We ran rev-vdW-DF2 on RuCl2(CO)3 on H/Ru(0001) at an H precoverage of 9.8 atoms/nm² (in-plane cell area 1.02 nm²) and found that its net Bader charge on the adsorbate is -0.81 e, its work function change on adsorption is 0.20 eV and its highest harmonic wavenumber of the adsorbate is 2026 cm-1. When an O atom (neighbours Zn at 2.04 Å (which has 4 O), Zn at 2.07 Å (5 O), In at 2.13 Å (5 O), In at 2.13 Å (6 O); 2.55 Å from the defect) at interstitial H (charge 0; as H on metal; nearest metals Zn at 1.7 Å, In at 2.4 Å, Ga at 2.5 Å, Ga at 2.6 Å and In at 3.0 Å) in amorphous InGaZnO4 cooled from the melt at 3 K/ps is calculated with HSE06 on r2SCAN geometries (remark: a learned potential made the glass; this form is never the stable one in HSE06), the isotropic ¹⁷O hyperfine coupling is -16.7 MHz, the principal ¹⁷O hyperfine value (smallest in size) is -7.9 MHz, the principal ¹⁷O hyperfine value (middle in size) is -8.0 MHz and the principal ¹⁷O hyperfine value (largest in size) is -34.2 MHz. When a Si dangling bond (backed by one Ge, one O and one Si) near the interface of SiO2 on Si0.5Ge0.5(001) strained to Si (0.7 Å into the Si0.5Ge0.5 from interface 2) is calculated with HSE06 (remark: one site in one model), the net spin moment (charge state -1) is 0.00 μB, the length of the Si atom's shortest bond, to O (charge state -1) is 1.698 Å and the intrinsic atomic orbital (IAO) charge of the Si atom (charge state -1) is 0.25 e. When a Zn atom (bonded to 4 O; 3.57 Å from the defect) at an O vacancy holding one H (charge +1; as H on metal; the missing O was bonded to 2 Ga and 2 Zn; nearest metals Zn at 1.6 Å, Zn at 1.9 Å, Ga at 3.1 Å, Zn at 3.1 Å and Ga at 3.2 Å) in amorphous Ga-Zn oxide (Ga:Zn = 1:1) is calculated with r2SCAN (remark: such values missed their lab check; a learned potential made the glass; includes a lasting rearrangement of the glass), the quadrupole coupling C_Q of ⁶⁷Zn is 15.1 MHz and the field-gradient asymmetry η is 0.68. We ran RPBE on rescaled rev-vdW-DF2 geometries on a single O_Al defect 4.0 Å beneath the Al-terminated Al3Ta(110) surface (O moves off-site on relaxation) (remark: the same calculation in rev-vdW-DF2 missed its lab check on pure metals) and found that its substitution energy (O taken from gaseous H2O minus H2, Al returned to solid Al) is 2.37 eV. We ran r2SCAN + a Boltzmann size-effect model on Li (Im-3m) ((111) top surface, current in that plane and perpendicular to [10-1], single crystal with fully diffuse surfaces) and found that its thin-film resistivity at 295 K (5 nm thick) is 23.5 μΩ cm, its thin-film resistivity at 295 K (10 nm thick) is 17.1 μΩ cm and its thin-film resistivity at 295 K (20 nm thick) is 13.5 μΩ cm. We ran r2SCAN+rVV10 on a freestanding (110)-oriented tetragonal HfO2 (P42/nmc) thin film with a thickness of 6 cation layers (top and bottom surfaces each with 2 H2O added per 26 Å², Miller indices of the 3.6 × 3.6 × 5.2 Å cell) (remark: this method missed its lab check; it may have no barrier to the lower form; only metastable) and found that its surface energy (mean of both faces, relative to the crystal and free H2O at 0 K) is -0.25 J/m². We ran PBEsol on wz-AlN:Zn,Hf with 4.17% Zn and 4.17% Hf as percentages of all cation sites (fully relaxed, single Al44Zn2Hf2N48 SQS) (remark: the same calculation in r2SCAN+rVV10 missed its lab check) and found that its electromechanical coupling kt² is 8.8 %. We ran PBEsol on a kink in the A step (close-packed, with a square microfacet) on the (111) surface of cubic Cu (Fm-3m, cubic) (modeled as a stepped and kinked (15 13 23) surface, not reconstructed, inter-kink distance = 11.4 Å, terrace width = 8.3 Å) and found that its lowering of the kink energy by relaxation is 7 meV and its number of missing neighbours per kink (within 3.03 Å, beyond the straight step's) is 1. When the removal of one surface atom as SiCl2(g) on clean p(2×2)-reconstructed Si(100) surface with asymmetric (buckled) dimers after uptake of 8.5 Cl atoms/nm² (surface area of 1.18 nm² per cell) is calculated with r2SCAN+rVV10 (remark: not checked against measurements; a rebuilt layer, which a real surface needn't reach; an upper bound), the removal energy (at the easiest site found, with any ligands taken from the surface) is 1.87 eV. We ran ωB97M-V/SMD//B3LYP-D4 with 12 explicit outer waters on the [Sb(NH2OH)(OH)3] species in an aqueous medium (seesaw, singlet, ligand bound by 1 amine N, protonated at O on N; ligand, in any protonation state: hydroxylamine) and found that its total intrinsic atomic orbital charge on the outer waters is -0.19 e. When MoO2(HBr)(NH2)Br adsorbed on the Mo/N-terminated (001) surface of β-Mo2N is calculated with rev-vdW-DF2 (remark: some starts fell apart, so it may be short-lived), the shortest bond from adsorbate Mo to surface Mo is 2.69 Å, the shortest bond from adsorbate Br to surface Mo is 2.64 Å, the shortest bond from adsorbate N to surface Mo is 2.15 Å, the shortest bond from adsorbate O to surface Mo is 1.98 Å, the longest Mo-Br bond length within the adsorbate is 2.99 Å and the Br-H bond length within the adsorbate is 1.44 Å.